Calculated properties

poitevinite (CuSO4·H2O) was studied in r2SCAN+U+rVV10, where its ⟨q_Bader⟩(Cu) equals 1.36 e, its ⟨q_Bader⟩(H) equals 0.65 e, its ⟨q_Bader⟩(S) equals 4.09 e and its ⟨q_Bader⟩(O) equals -1.35 e.
Within DFT-r2SCAN, CsPdP2O7 in C2 is found to have a ⟨q_Bader⟩(Cs) of 0.94 e, a ⟨q_Bader⟩(Pd) of 1.35 e, a ⟨q_Bader⟩(P) of 3.85 e and a ⟨q_Bader⟩(O) of -1.43 e.
Within DFT-r2SCAN, AuAs in P4_2/mmc is found to have a ⟨q_Bader⟩(Au) of -0.18 e and a ⟨q_Bader⟩(As) of 0.18 e.
Within r2SCAN+rVV10, CsNaPtBr6 in P312 is found to have a ⟨q_Bader⟩(Cs) of 0.88 e, a ⟨q_Bader⟩(Na) of 0.86 e, a ⟨q_Bader⟩(Pt) of 0.71 e and a ⟨q_Bader⟩(Br) of -0.41 e.
Within r2SCAN+rVV10, Rb2NaSrCl5 in Cmc2_1 is found to have a ⟨q_Bader⟩(Rb) of 0.86 e, a ⟨q_Bader⟩(Na) of 0.87 e, a ⟨q_Bader⟩(Sr) of 1.62 e and a ⟨q_Bader⟩(Cl) of -0.84 e.
Within DFT-r2SCAN, Li2Au2GaGe in P-6m2 is found to have a ⟨q_Bader⟩(Li) of 0.88 e, a ⟨q_Bader⟩(Au) of -1.09 e, a ⟨q_Bader⟩(Ga) of 0.34 e and a ⟨q_Bader⟩(Ge) of 0.09 e.
Within DFT-r2SCAN, Ti2Pd9Sb in P4/mmm is found to have a ⟨q_Bader⟩(Ti) of 1.59 e, a ⟨q_Bader⟩(Pd) of -0.41 e and a ⟨q_Bader⟩(Sb) of 0.53 e.
BaSr2SnCl8 in Pmmm was studied in r2SCAN+rVV10, where its ⟨q_Bader⟩(Ba) equals 1.61 e, its ⟨q_Bader⟩(Sr) equals 1.65 e, its ⟨q_Bader⟩(Sn) equals 1.40 e and its ⟨q_Bader⟩(Cl) equals -0.79 e.
MnNiZn in Imm2 was studied in DFT-r2SCAN, where its ⟨q_Bader⟩(Mn) equals 0.55 e, its ⟨q_Bader⟩(Ni) equals -0.49 e and its ⟨q_Bader⟩(Zn) equals -0.06 e.
C4H4KN3O5 in P21/c was studied in r2SCAN+rVV10, where its ⟨q_Bader⟩(K) equals 0.90 e, its ⟨q_Bader⟩(C) equals 1.12 e, its ⟨q_Bader⟩(O) equals -1.25 e, its ⟨q_Bader⟩(N) equals -0.54 e and its ⟨q_Bader⟩(H) equals 0.62 e.
Within DFT-r2SCAN, BaMg4Ga2 in Cmmm is found to have a ⟨q_Bader⟩(Ba) of 1.16 e, a ⟨q_Bader⟩(Mg) of 0.81 e and a ⟨q_Bader⟩(Ga) of -2.19 e.
Within r2SCAN+rVV10, C5H3N3 in P2_12_12_1 is found to have a ⟨q_Bader⟩(C) of 0.68 e, a ⟨q_Bader⟩(H) of 0.11 e and a ⟨q_Bader⟩(N) of -1.25 e.
Li6CuF12 in R-3 was studied in DFT-r2SCAN, where its ⟨q_Bader⟩(Li) equals 0.92 e, its ⟨q_Bader⟩(Cu) equals 1.88 e and its ⟨q_Bader⟩(F) equals -0.62 e.
BaCuAg in P-6m2 was studied in DFT-r2SCAN, where its ⟨q_Bader⟩(Ba) equals 1.23 e, its ⟨q_Bader⟩(Cu) equals -0.51 e and its ⟨q_Bader⟩(Ag) equals -0.73 e.
Within r2SCAN+rVV10, TaSbS4 in P2/m is found to have a ⟨q_Bader⟩(Ta) of 2.14 e, a ⟨q_Bader⟩(Sb) of 1.41 e and a ⟨q_Bader⟩(S) of -0.89 e.
Ca3Ga5 in Cmcm was studied in DFT-r2SCAN, where its ⟨q_Bader⟩(Ca) equals 1.34 e and its ⟨q_Bader⟩(Ga) equals -0.80 e.